[DFT-r2SCAN] Mn3GaVSe8 (space group R3m), +0.5% biaxial strain in the (0001) plane (remark: doubtful): net magnetic moment μ = 0.54 Bohr magnetons per atom